First-principles data

Q: What does HSE06 on r²SCAN geometries give for an O atom (bonded to 1 In and 2 Ga; 3.60 Å from the defect) at an O vacancy (charge +2; the missing O was bonded to 2 Ga and 2 Zn; nearest metals Ga at 2.1 Å, Zn at 2.2 Å, Zn at 2.3 Å, Ga at 2.3 Å and In at 3.4 Å) in a-InGaZnO$_4$ (cooling rate 3 K/ps) (remark: such values missed their lab check; a learned potential made the glass)?
A: The ¹⁷O C_Q is 5.33 MHz.